Computed values

Crystal & Space group & Theory & CIELAB lightness & a* & CIE b* & Chroma in the CIE L*a*b* colour space \\
\hline
VWAl & Cmcm, orthorhombic & r2SCAN & 80 & 0.00 & 2 & 2 \\